When CsIn2 in Imma, orthorhombic is calculated with PBEsol, the K0 is 21 GPa.
When Sr2LaTaO6 in R-3, rhombohedral is calculated with MACE-MPA-0 (machine-learned potential), the formation energy from the elements is -3.26 eV atom⁻¹.
We ran MACE-MPA-0 (machine-learned potential) on Pt4InGa3Ge4 in P-43m, cubic and found that its mean atomic volume is 18.8 Å3/atom.
We ran AM05 on Y2B2O4SeS in Cm, monoclinic and found that its mean atomic volume is 18.8 Å3/atom.
When Hg2Zn5S4Se3 in R3m, rhombohedral is calculated with Stillinger-Weber (force field), the VRH shear modulus G is 27.91 GPa, the polycrystalline Young's modulus (Hill) is 74.48 GPa, the elastic modulus C11 is 110.0 GPa, the elastic modulus C12 is 55.97 GPa, the elastic modulus C13 is 54.52 GPa and the elastic modulus C33 is 125.8 GPa.
When LiLuS2 in P-3m1, trigonal is calculated with PBEsol, the elastic-constant Debye temperature TD is 307.4 K.
We ran MS2 on BaCaAlAu2 in I-4m2, tetragonal and found that its density of states within about 0.2 eV of the Fermi energy is 0.632 states/eV per atom.
We ran r2SCAN+D3(BJ)-ATM on SrBi2ZrO6 in R3 and found that its electron band mass is 1.11 m₀.
When thortveitite-type scandium digermanate is calculated with HSE06+BSE, the binding energy E_bind of the lowest momentum-direct exciton is 1.130 eV, the energy of the first bright exciton is 5.312 eV and the real part of the complex refractive index at 589 nm with excitonic effects is 1.911. Experiment gives it a refractive index of 1.847.
We ran PBEsol on hexagonal Fe3Sn (+1.2% isotropic strain within the (0001) plane) (remark: without LO-TO splitting) and found that its highest optical phonon frequency at Γ is 258 cm-1.
When CsKAg2ZrS4 in P2 (+2.4% biaxial strain in the (010) plane, other dimensions held) is calculated with DD-RSH-CAM, the calculated band gap Eg is 3.76 eV.
We ran r2SCAN on CsNaHgF6 in P312 (remark: without LO-TO splitting) and found that its highest optical phonon frequency at Γ is 451 cm-1.
When YCN2F in Cmcm, orthorhombic is calculated with r2SCAN (remark: without LO-TO splitting), the highest optical phonon frequency at Γ is 2135 cm-1.
When B3 magnesium telluride (-0.8% isotropic strain within the (001) plane) is calculated with optB88-vdW, the E_strain is 1.304 meV atom⁻¹ and the average in-plane stress (tensile positive) is -0.327 GPa.
We ran r2SCAN on Y4ZrScZn6 in C2/m, monoclinic and found that its wavenumber of the lowest-lying optical phonon at the Brillouin zone centre (negative if imaginary) is 68.01 cm-1.
We ran HISS on PdSnSb2 in Cmmm, orthorhombic and found that its mean atomic volume is 24.2 Å3/atom.